Calculated properties

| crystal | symmetry | theory | E_form [eV/atom] |
|---|---|---|---|
| TiAgAl | Immm | PET-OMAD-S (machine-learned potential) | -0.18 |
| AgSc2AsSe2 | I-4m2 | vdW-DF-C09 | -0.92 |
| TaWRu4Pt2 | C2/m | r2SCAN+SOC | -0.29 |
| AgCu3Pt2 | P3m1 | r2SCAN-L | -0.07 |